Calculated properties

Q: What does DFT (r2SCAN) give for NaMgZnBeScSe5 (space group P1)?
A: The density is 4.35 g/cm³, the energy above competing phases is 50 meV/atom and the cohesive energy is 3.81 eV/atom.

Task: estimate the hybrid DFT (HSE06) result for Rb2PtP2 (space group Cmcm).
Answer: computed least direct gap 1.54 eV and computed band gap with spin-orbit coupling 1.41 eV

Task: estimate the r²SCAN+rVV10 result for Ca10Sb2Te7 (space group I-4m2).
Answer: shear modulus 26 GPa and Young's modulus 65 GPa

Task: estimate the DFT (r2SCAN) result for BaSO4 (space group I4_1/amd).
Answer: net moment 0.00 μB per atom

Q: What does DFT (r2SCAN) give for Sc5Ge4 (space group Pnma)?
A: The volume is 19.8 Å³ per atom.

Task: estimate the r²SCAN, against HSE06's band edges result for interstitial Au in TaBO4 (space group I41/amd).
Answer: defect's donor level, below the conduction-band bottom 1.02 eV, defect's acceptor level, above the valence-band top 4.26 eV and defect's deepest level, from the nearer band edge 1.79 eV

Q: What does r²SCAN+U give for Pt2In2O7 (space group Fd-3m)?
A: The volume is 11.3 Å³ per atom.

Task: estimate the DFT (r2SCAN) result for Mo2Tc2C3 (10-11) (space group P6_3/mmc).
Answer: surface energy 3.22 J/m²